DFT results

Within r²SCAN+rVV10, a CaTiO3–CaZrO3 perovskite superlattice with (111) orientation (alternating 2 and 2 cation layers, stress-free, SG Pc (No. 7), pseudocubic a ≤ b ≤ c) (remark: not checked against measurements) is found to have a lattice constant a of 3.898 Å, a lattice constant b of 3.912 Å, a lattice constant c of 3.912 Å, a volume per formula unit of 59.63 Å³, a mean bond angle at the anions that join octahedra of 149.2 degrees and a largest deviation of a cell angle from 90° of 1.6 degrees.
AlN, layered hexagonal, buckling suppressed by constraint, cation-site dopants Ca (8.33%) and Ti (8.33%) (epitaxially strained to the (0001) plane of the wurtzite phase at -1% biaxial strain, single Al40Ca4Ti4N48 SQS) was studied in r²SCAN+rVV10 (remark: not checked against measurements), where its lattice constant a equals 3.148 Å and its lattice constant c equals 4.528 Å.
polar orthorhombic (Pca21) HfO2 with Y on 3.12% of the cation sites and V on 3.12% of the cation sites (fully relaxed, single Hf30YVO64 SQS) was studied in DFT (r2SCAN) (remark: not checked against measurements), where its lattice constant a equals 5.274 Å, its lattice constant b equals 5.032 Å and its lattice constant c equals 5.065 Å.
AlN, layered hexagonal, buckling suppressed by constraint, cation-site dopants Ga (16.7%) and Lu (16.7%) (fully relaxed, single Al32Ga8Lu8N48 SQS) was studied in DFT (LDA) (remark: not checked against measurements), where its lattice constant a equals 3.376 Å and its lattice constant c equals 4.318 Å.
Within r²SCAN+rVV10, ZB AlN containing 16.7% beryllium and 16.7% tin (cation basis) (fully relaxed, single Al32Be8Sn8N48 SQS) (remark: not checked against measurements) is found to have a lattice constant a of 4.399 Å.
Within DFT (PBEsol), AlN, layered hexagonal, buckling suppressed by constraint, cation-site dopants Zn (8.33%) and Ge (8.33%) (fully relaxed, single Al40Zn4Ge4N48 SQS) (remark: not checked against measurements) is found to have a lattice constant a of 3.306 Å and a lattice constant c of 4.230 Å.
rs-AlN with 25 cation% Be and 25 cation% Hf (fully relaxed, single Al24Be12Hf12N48 SQS) was studied in r²SCAN+rVV10 (remark: not checked against measurements), where its lattice constant a equals 4.219 Å.
the 8-formula-unit BaTiO3 perovskite supercell with 1 Zn substituted for Ba (stress-free P4mm crystal, a ≤ b ≤ c along the pseudocubic cell edges) was studied in r²SCAN+rVV10 (remark: not checked against measurements), where its lattice constant a equals 3.943 Å, its lattice constant b equals 3.943 Å, its lattice constant c equals 4.137 Å, its volume per formula unit equals 64.33 Å³ and its mean bond angle at the anions that join octahedra equals 170.9 degrees.
AlN, layered hexagonal, buckling suppressed by constraint, cation-site dopants Be (12.5%) and Ge (12.5%) (fully relaxed, single Al36Be6Ge6N48 SQS) was studied in r²SCAN+rVV10 (remark: not checked against measurements), where its lattice constant a equals 3.236 Å and its lattice constant c equals 4.243 Å.
Lu-doped layered hexagonal GaN (33.3% of cation sites, layers held flat) (epitaxially strained to the (0001) plane of the wurtzite phase at -3% biaxial strain, single Ga32Lu16N48 SQS) was studied in r²SCAN+rVV10 (remark: not checked against measurements), where its lattice constant a equals 3.257 Å and its lattice constant c equals 5.833 Å.
Within DFT (PBEsol), wurtzite ZnO alloyed with Ca at 25% of the cation sites ((0001) epitaxial film, +2% biaxial strain, alloy modeled by one Zn36Ca12O48 SQS) (remark: not checked against measurements) is found to have a lattice constant a of 3.432 Å and a lattice constant c of 5.085 Å.
layered hexagonal (held flat) Zn0.67Mg0.33O with Sr on 4.17% of the cation sites (stress-free, one quasi-random Zn30Mg16Sr2O48 cell) was studied in DFT (PBEsol) (remark: not checked against measurements), where its lattice constant a equals 3.473 Å and its lattice constant c equals 4.411 Å.
rs-AlN with 6.25 cation% Mg and 2.08 cation% W (fully relaxed, single Al44Mg3WN48 SQS) was studied in DFT (PBEsol) (remark: not checked against measurements), where its lattice constant a equals 4.070 Å.
AlN, layered hexagonal, buckling suppressed by constraint, cation-site dopants Li (8.33%) and V (8.33%) (fully relaxed, single Al40Li4V4N48 SQS) was studied in DFT (PBEsol) (remark: not checked against measurements), where its lattice constant a equals 3.307 Å and its lattice constant c equals 4.167 Å.
ZB AlN containing 16.7% zinc and 16.7% germanium (cation basis) (fully relaxed, single Al32Zn8Ge8N48 SQS) was studied in DFT (LDA) (remark: not checked against measurements), where its lattice constant a equals 4.380 Å.
Within DFT (PBEsol), layered hexagonal (held flat) AlN with In on 4.17% of the cation sites and Y on 4.17% of the cation sites (stress-free, one quasi-random Al44In2Y2N48 cell) (remark: not checked against measurements) is found to have a lattice constant a of 3.348 Å and a lattice constant c of 4.234 Å.
Within DFT (r2SCAN), rs-Al0.75Sc0.25N with 4.17 cation% Zn and 4.17 cation% Zr (fully relaxed, single Al32Sc12Zr2Zn2N48 SQS) (remark: not checked against measurements) is found to have a lattice constant a of 4.217 Å.
GaN, layered hexagonal, buckling suppressed by constraint, cation-site dopants Sr (4.17%) and Ge (4.17%) (fully relaxed, single Ga44Sr2Ge2N48 SQS) was studied in DFT (PBEsol) (remark: not checked against measurements), where its lattice constant a equals 3.349 Å and its lattice constant c equals 4.716 Å.
rs-ZnO with 8.33% La and 4.17% charge-compensating vacancies on the cation sites (fully relaxed, single Zn42La4O48 SQS) was studied in DFT (PBEsol) (remark: not checked against measurements), where its lattice constant a equals 4.368 Å.
a coherent, periodic multilayer of rock-salt-type MgO and ZnO with layers parallel to (001) (1/1 cation monolayers per period, no external stress, P4/mmm phase, a ≤ b in pseudocubic notation) was studied in DFT (PBEsol) (remark: not checked against measurements), where its lattice constant a equals 4.244 Å, its lattice constant b equals 4.244 Å, its lattice constant c equals 4.235 Å and its volume per formula unit equals 19.07 Å³.
ZB Al0.75Sc0.25N containing 4.17% magnesium and 4.17% silicon (cation basis) (fully relaxed, single Al32Sc12Si2Mg2N48 SQS) was studied in DFT (PBEsol) (remark: not checked against measurements), where its lattice constant a equals 4.498 Å.
Within DFT (PBEsol), zb ZnO with 8.33% anion substitution by S (no applied stress or strain, modeled with a Zn48O44S4 cell) (remark: not checked against measurements) is found to have a lattice constant a of 4.610 Å.
Within DFT (LDA), B1 CaO with 4 substitutional Sr on the Ca sublattice per 16-formula-unit supercell (one quasi-random cell, stress-free, space group Fmm2, pseudocubic axes a ≤ b ≤ c) (remark: not checked against measurements) is found to have a lattice constant a of 4.801 Å, a lattice constant b of 4.801 Å, a lattice constant c of 4.810 Å, a volume per formula unit of 27.72 Å³ and a largest deviation of a cell angle from 90° of 0.1 degrees.
Al0.67Sc0.33N, layered hexagonal, buckling suppressed by constraint, cation-site dopants Zn (4.17%) and Hf (4.17%) (fully relaxed, single Al28Sc16Hf2Zn2N48 SQS) was studied in DFT (r2SCAN) (remark: not checked against measurements), where its lattice constant a equals 3.457 Å and its lattice constant c equals 4.334 Å.
AlN constrained to the flat-layered hexagonal structure and containing 12.5% Ca on a cation basis plus compensating V_N on 4.17% of the N sublattice (fully relaxed, single Al42Ca6N46 SQS) was studied in DFT (LDA) (remark: not checked against measurements), where its lattice constant a equals 3.338 Å and its lattice constant c equals 4.226 Å.
AlN, layered hexagonal, buckling suppressed by constraint, cation-site dopants Mg (16.7%) and Zr (16.7%) (epitaxially strained to the (0001) plane of the wurtzite phase at +1% biaxial strain, single Al32Mg8Zr8N48 SQS) was studied in DFT (PBEsol) (remark: not checked against measurements), where its lattice constant a equals 3.283 Å and its lattice constant c equals 4.474 Å.
Within DFT (r2SCAN), wurtzite ZnO with Cd on 8.33% of the cation sites ((0001) film at -2% biaxial strain, one quasi-random Zn44Cd4O48 cell) (remark: not checked against measurements) is found to have a lattice constant a of 3.202 Å and a lattice constant c of 5.359 Å.
Within hybrid DFT (HSE06), oxygen-deficient, aluminum-doped ZrO2 in the polar Pca21 structure (compensating vacancies on 1.56% of O sites, dopants on 6.25% of cation sites and filling adjacent cation layers one by one along the c axis) (no applied stress or strain, modeled with a Zr30Al2O63 cell) (remark: not checked against measurements) is found to have a lattice constant a of 5.265 Å, a lattice constant b of 5.043 Å and a lattice constant c of 5.072 Å.
Within r²SCAN+rVV10, the perovskite compound KNbO3 ((110) film, biaxial ε∥ = +2%, SG Cm, pc axes a ≤ b) (remark: not checked against measurements; functionals give different space groups; one mode may be slightly unstable) is found to have a lattice constant a of 4.021 Å, a lattice constant b of 4.023 Å, a lattice constant c of 4.087 Å, a volume per formula unit of 66.07 Å³, a mean bond angle at the anions that join octahedra of 170.3 degrees and a largest deviation of a cell angle from 90° of 1.9 degrees.
ZB ZnO containing 4.17% lithium and 4.17% scandium (cation basis) (fully relaxed, single Zn44Li2Sc2O48 SQS) was studied in DFT (LDA) (remark: not checked against measurements), where its lattice constant a equals 4.495 Å.
Within DFT (LDA), layered hexagonal (held flat) ZnO with Hf on 2.08% of the cation sites and compensating vacancies on 2.08% of the cation sites (stress-free, one quasi-random Zn46HfO48 cell) (remark: not checked against measurements) is found to have a lattice constant a of 3.366 Å and a lattice constant c of 4.464 Å.
zinc blende Al0.75Sc0.25N with P on 2.08% of the anion sites (stress-free, one quasi-random Al36Sc12PN47 cell) was studied in DFT (r2SCAN) (remark: not checked against measurements), where its lattice constant a equals 4.517 Å.